DFT results

[DFT (r2SCAN)] Nb6MoMn (I4/mmm): elastic constant (C11) = 223 GPa, elastic constant (C12) = 135 GPa, elastic constant (C13) = 118 GPa, elastic constant (C33) = 285 GPa, elastic constant (C44) = 44.8 GPa, elastic constant (C66) = 65.6 GPa